Calculated properties

- NbTa4Ti2 (space group P-1, triclinic), neutral Ta-on-Nb antisite defect (TaNb), 35-atom cell, chemical potentials of the pure elements: PBEsol formation enthalpy 0.06 eV
- Ca3Ni2Sb4Zn2 (space group P-3m1, trigonal), neutral Sb vacancy (VSb) (4-fold site), 33-atom cell, chemical potentials of the pure elements: r2SCAN formation enthalpy 1.66 eV
- Ru5Sc4W (space group P4/mmm, tetragonal), neutral Sc-on-W antisite defect (ScW), 40-atom cell, chemical potentials of the pure elements: MACE-MPA-0 (machine-learned potential) formation enthalpy -1.50 eV
- In7As5Sb2 (space group Immm), neutral In vacancy (site 2 of 4), 28-atom cell, from the pure elements: PET-OMat-S (machine-learned potential) formation enthalpy 1.36 eV